According to HSE06, GaGeI5 (P-1) has a theoretical direct band gap of 2.60 eV. At the r2SCAN+rVV10 level, AgBiOS (P4/nmm) shows a shear modulus G of 38 GPa and a Young's modulus of elasticity of 101 GPa. At the r²SCAN level, CaTiO3 (P21/c) shows a magnetic moment of 0.0 μB per atom. At the r2SCAN+rVV10 level, LiOH·2H2O (Cm) shows a magnetic moment of 0.0 μB per atom. At the r2SCAN+rVV10 level, Na4TeO5 (I4) shows a theoretical band gap of 2.4 eV. According to r2SCAN+U, GaMoF4 (I4_1md) has a magnetic moment of 0.0 μB per atom. At the r2SCAN+rVV10 level, Fr3AuPb4 (P-4m2) shows a magnetic moment of 0.0 μB per atom. According to r²SCAN, Li3Ca2ZnN3 (P-6m2) has a cell volume per atom of 15 Å3/atom. At the r2SCAN+U level, BiMn2O2(PO4) (Cmc2_1) shows a density of 5.60 g/cm3. According to r²SCAN, Ta4Ge2B3 (P6_3/mcm) has a magnetic moment of 0.0 μB per atom. At the HSE06 level, NaTaO2 (P-6m2) shows a cell volume per atom of 11 Å3/atom. According to r²SCAN, NaCoN (P21/c) has a ΔEf of -0.1 eV/atom.